Calculations on Ag_Sn in hexagonal Ni₃Sn (1 of 6 replaced) with GGA-PBEsol yield an energy of substitution of 1.77 eV.
With r²SCAN, we obtain for the (010) surface of Y3Cu4Zn2 in C2/m (8.5 Å film) a workfunction of 3.55 eV.